bare copper(111) versus amorphous HfO2, OH coverage 6.7 nm⁻², initial uptake of (cyclopentadienyl)tris(dimethylamido)hafnium after the inhibitor iodoethane (100 Pa; a layer with a one-molecule gap in each cell wherever it stays), precursor at 10 Pa
functional: transition-state theory on rev-vdW-DF2//r2SCAN+rVV10 (no better than guessing on published processes)
remark: this method missed its lab check on sticking probabilities; first steps on ideal surfaces, not a film's selectivity; one patch of a glass that a learned potential made; this approach missed its lab check on selectivity
log10 of the uptake rate on Cu(111) over that on HfO2 (150 °C): -1.6
log10 of the uptake rate on Cu(111) over that on HfO2 (250 °C): -2.5
log10 of the uptake rate on Cu(111) over that on HfO2 (350 °C): -2.8